First-principles data

| compound | case | functional | remark | result |
|---|---|---|---|---|
| tungsten (110) (clean starting surface, added hydrogen coverage 7.1 nm⁻²) | recoil ejection of WH from the surface, outward-normal kick to the whole WH group incl. shared ligands, 10 W-W, 2 W-H and 2 H-W bonds to the surface, W 1.07 Å below the highest atom, 0.85 nm² cell, 0 K, single trajectory at 11.43 eV recoil, departing fragment = kicked atoms plus ligands still attached, minus any that broke away | r²SCAN molecular dynamics | - | normal kinetic energy of the departing fragment at 16.19 fs 9.94 eV; normal kinetic energy of the departing fragment at 31.59 fs 8.19 eV; normal kinetic energy of the departing fragment at 50.23 fs 6.45 eV; normal kinetic energy of the departing fragment at 71.83 fs 4.42 eV; normal kinetic energy of the departing fragment at 95.65 fs 3.01 eV; normal kinetic energy of the departing fragment at 127.57 fs 1.88 eV |
| amorphous InGaZnO4 with 2 F substituted for each O at 7.7 per nm², from the bare surface | recoil ejection of ZnF from the surface, kick along the outward normal to the group ZnF as a whole with ligands that it shared with its neighbours, which has 1 Zn-O, 3 Zn-F and 1 F-Ga bonds to the surface and whose Zn lies 1.01 Å below the highest atom, 1.16 nm² cell at 0 K, one trajectory after a recoil of 7.113 eV, the departing fragment being the kicked atoms with any ligands that hung on them, less any that have broken away | r²SCAN molecular dynamics | may be off, as the trajectory didn't conserve energy well; a learned potential made the glass | normal kinetic energy of the departing fragment at 14.32 fs 6.12 eV; normal kinetic energy of the departing fragment at 28.79 fs 4.79 eV; normal kinetic energy of the departing fragment at 44.3 fs 3.60 eV; normal kinetic energy of the departing fragment at 61.71 fs 2.49 eV; normal kinetic energy of the departing fragment at 85.71 fs 1.78 eV; normal kinetic energy of the departing fragment at 112.61 fs 1.17 eV |
| hydroxylated monoclinic HfO2(-111) surface carrying 2.3 terminal and 2.3 bridging OH per nm², modified by Cl substitution of OH at 3.1 per nm² | recoil ejection of HfCl from the surface, 24.47 eV recoil along the outward surface normal applied to HfCl as a unit, bridging ligands included, 6 Hf-O, 1 Hf-Cl and 1 Cl-Hf surface bonds, Hf 2.51 Å beneath the topmost atom, 1.31 nm² supercell, T = 0 K, single MD trajectory, fragment taken as the kicked atoms with any ligands carried along, less any that detached | r²SCAN molecular dynamics | - | normal kinetic energy of the departing fragment at 95.8 fs 8.21 eV; normal kinetic energy of the departing fragment at 115.3 fs 5.91 eV; normal kinetic energy of the departing fragment at 137.8 fs 5.28 eV; normal kinetic energy of the departing fragment at 161.8 fs 4.49 eV; normal kinetic energy of the departing fragment at 187.3 fs 3.74 eV; normal kinetic energy of the departing fragment at 214.3 fs 3.80 eV |
| reconstructed a-SiO2 surface with OH, further modified with 1.4 HCl per nm² | recoil ejection of SiCl(OH) from the surface, SiCl(OH) launched outward along the surface normal with 17.84 eV, all its atoms at one velocity, 2 Si-O surface bonds, Si 2.65 Å below the highest atom, 1.45 nm² cell at 0 K, single run, the outgoing fragment being the kicked atoms with any ligands still hanging on, minus any that broke away | r²SCAN molecular dynamics | may be off, as the trajectory didn't conserve energy well; a learned potential made the glass | normal kinetic energy of the departing fragment at 8.22 fs 15.18 eV; normal kinetic energy of the departing fragment at 16.79 fs 10.88 eV; normal kinetic energy of the departing fragment at 28.77 fs 6.07 eV; normal kinetic energy of the departing fragment at 43.65 fs 3.47 eV; normal kinetic energy of the departing fragment at 64.61 fs 1.50 eV; normal kinetic energy of the departing fragment at 108.78 fs 0.09 eV |
| HF-modified H-Si(111) (originally one H on each top Si, 1.7 HF/nm² added) | recoil ejection of F from the surface, kick along the outward normal to the F atom, which has 1 F-Si bond to the surface and lies 0.10 Å below the highest atom, 1.15 nm² cell at 0 K, one trajectory after a recoil of 4.324 eV, the departing fragment being the kicked atoms with any ligands that hung on them, less any that have broken away | r²SCAN molecular dynamics | may be off, as the trajectory didn't conserve energy well | normal kinetic energy of the departing fragment at 8.28 fs 3.56 eV; normal kinetic energy of the departing fragment at 17.27 fs 2.01 eV; normal kinetic energy of the departing fragment at 35.27 fs 0.16 eV; normal kinetic energy of the departing fragment at 56.27 fs 0.85 eV; normal kinetic energy of the departing fragment at 101.27 fs 0.29 eV; normal kinetic energy of the departing fragment at 218.27 fs 0.07 eV |
| reconstructed OH-terminated amorphous Al2O3 surface after OH-to-F exchange at 5.4 nm⁻² | recoil ejection of AlF from the surface, single trajectory, 12.31 eV kick to the whole AlF group along the outward normal (2 Al-O and 2 Al-F surface bonds, Al 1.39 Å below the topmost atom), 1.11 nm² cell at 0 K, fragment taken as the kicked atoms with the ligands they carried, less any lost on the way | r²SCAN molecular dynamics | a learned potential made the glass | normal kinetic energy of the departing fragment at 7.52 fs 10.86 eV; normal kinetic energy of the departing fragment at 15.11 fs 8.76 eV; normal kinetic energy of the departing fragment at 24 fs 6.27 eV; normal kinetic energy of the departing fragment at 35.63 fs 3.37 eV; normal kinetic energy of the departing fragment at 51.49 fs 1.68 eV; normal kinetic energy of the departing fragment at 73.99 fs 0.67 eV |
| fluorinated wurtzite ZnO(0001), with 5.6 bridging F per nm² | recoil ejection of Zn from the surface, kick along the outward normal to the Zn atom, which has 3 Zn-O and 2 Zn-F bonds to the surface and lies 1.10 Å below the highest atom, 1.08 nm² cell at 0 K, one trajectory after a recoil of 5.727 eV, the departing fragment being the kicked atoms with any ligands that hung on them, less any that have broken away | r²SCAN molecular dynamics | - | normal kinetic energy of the departing fragment at 14.23 fs 4.90 eV; normal kinetic energy of the departing fragment at 26.84 fs 3.47 eV; normal kinetic energy of the departing fragment at 44.58 fs 1.89 eV; normal kinetic energy of the departing fragment at 71.58 fs 0.68 eV; normal kinetic energy of the departing fragment at 119.58 fs 0.29 eV; normal kinetic energy of the departing fragment at 173.58 fs 0.35 eV |